## ZrFeRhIn [F4̄3m]
DFT (PBEsol) results
remark: without LO-TO splitting
top optical phonon: 210 cm⁻¹

## SnHgSe₂ [P4/mmm]
PET-OMAD-S (machine-learned potential) results
remark: without LO-TO splitting
top optical phonon: 142 cm⁻¹

## AuVO3 [R-3]
DFT (PBEsol) results
remark: without LO-TO splitting
top optical phonon: 746 cm⁻¹

## InIrF₆ [R3̄]
PET-MAD-S 1.6 (machine-learned potential) results
remark: without LO-TO splitting
top optical phonon: 587 cm⁻¹

## NaMgYI₆ [P312]
SevenNet-l3i5+D3(BJ) (machine-learned potential) results
remark: without LO-TO splitting
top optical phonon: 192 cm⁻¹

## HfTi₂Pt [Ama2]
MACE-MPA-0 (machine-learned potential) results
remark: without LO-TO splitting
top optical phonon: 251 cm⁻¹

## Ta₂Ir₅RuAl₄ [I4/mmm]
MACE-MPA-0 (machine-learned potential) results
remark: without LO-TO splitting
top optical phonon: 349 cm⁻¹

## Zr₂InSe₄ [P2/m]
MACE-MPA-0 (machine-learned potential) results
remark: without LO-TO splitting
top optical phonon: 219 cm⁻¹